First-principles data

Calculations on monoclinic ordered MgBe₃Te₁.₅Se₂.₅ (No. 6) with derived from a search for surface states (r2SCAN+rVV10) (remark: may differ on a face or cut of like energy) yield a surface-to-bulk band gap ratio (semilocal DFT) of 96 %.
Calculations on Al7Sb2Te8 (P1) with derived from HSE06, and from the study of doping limits (r2SCAN+rVV10, against HSE06's band edges) yield a width of the Fermi-level window between the doping limits of 0.83 eV.
With r2SCAN meta-GGA, we obtain for monoclinic Mg₂CrVN₄ (No. 10) an average volume per atom of 9.2 Å3/atom.
With RPA on RPBE's orbitals, for r2SCAN's lowest face, we obtain for tetragonal TaCuGa₂ (No. 123) a RPA surface energy of 1.83 J m-2.
With r2SCAN+U, we obtain for monoclinic La₂MoO₆ (No. 15) a modulus of rigidity (G) of 48 GPa and an E of 123 GPa.
With r2SCAN+rVV10, we obtain for tetragonal RaZn₂As₂ (No. 139) a calculated density of 7.15 g/cc, an energy relative to competing phases of 6 meV per atom and an energy of cohesion of 3.01 eV per atom.
With HSE06 hybrid DFT, we obtain for rhombohedral AcCu₇In₆O₁₄ (No. 148) a calculated band gap of 1.89 eV.
With r2SCAN meta-GGA, we obtain for trigonal MgHf₁₂N₆S₁₂ (No. 162) a net magnetization of 0.00 μB per atom.
With the study of doping limits (r2SCAN, against HSE06's band edges), we obtain for rhombohedral InGa₂O₃N (No. 160) a p-type Fermi-level pinning energy above the valence-band maximum of 2.50 eV and an E_C − E_F at the n-type doping limit of -0.90 eV.
With r2SCAN meta-GGA, we obtain for the (011̄1) face of trigonal La₅Nd₃O₁₂ (No. 156) a specific surface energy of 0.97 J m-2.
Calculations on orthorhombic CsCuHfTe₃ (No. 63) with r2SCAN+rVV10 yield a calculated density of 6.64 g/cc, an energy relative to competing phases of -21 meV per atom and an energy of cohesion of 4.11 eV per atom.
With r2SCAN+rVV10, we obtain for cubic YSi (No. 225) a net magnetization of 0.00 μB per atom.
Calculations on Sr6Zr3O10S2 (P21/c) with r2SCAN meta-GGA yield a self-trapping energy of the hole polaron of 0.10 eV and a self-trapped hole level depth of 0.99 eV.
With r2SCAN meta-GGA, we obtain for monoclinic GeSiB₅ (No. 8) an ε_elec from r2SCAN of 9.25.
With r2SCAN meta-GGA, we obtain for NaZr2N3 (I4/mmm) a modulus of rigidity (G) of 44 GPa and an E of 122 GPa.
With r2SCAN meta-GGA, we obtain for the (211) surface of PrAlO3 (I4/mcm) a specific surface energy of 1.74 J m-2.
With PBEsol, at the ground state's structure, we obtain for tetragonal YOI (No. 129) an estimated depth of the Ce³⁺ 5d level below the conduction band edge of 0.66 eV.
With r2SCAN+U, we obtain for tetragonal spinel Mn₃O₄ a modulus of rigidity (G) of 50 GPa and an E of 133 GPa.
Calculations on monoclinic FeCo₃Sb₄ (No. 12) with r2SCAN meta-GGA yield a calculated density of 8.61 g/cc, an energy relative to competing phases of 145 meV per atom, an energy of cohesion of 3.63 eV per atom and a total DOS at the Fermi energy of 0.52 per eV per atom.
With G0W0 with spin-orbit coupling, we obtain for As7Cl3 (P-3) a calculated band gap of 1.46 eV.
With HSE06 hybrid DFT, we obtain for Zr(CO3)(OH)2 (P21) a calculated direct gap E_g^dir of 5.93 eV.
Calculations on orthorhombic BaGeSe₂ (No. 57) with r2SCAN meta-GGA yield an average volume per atom of 31.9 Å3/atom.
With HSE06 hybrid DFT, we obtain for Ti2W3N5 (Amm2) a calculated band gap of 0.00 eV.
Calculations on hexagonal AuReN₂ (No. 187) with HSE06 hybrid DFT yield a calculated band gap of 0.00 eV.